Computed values

strontium manganese cobalt phosphide (SrMnCoP2) [P4/nmm, tetragonal] / r²SCAN / density ρ 4.86 g/cm^3 / energy above the convex hull of competing phases 4 meV/atom / atomization energy per atom 4.21 eV atom⁻¹ / D(EF) 0.24 per eV per atom
hexagonal SrNiO3 [P6_3/mmc, hexagonal] / r2SCAN+U / atomic volume 12 Å3/atom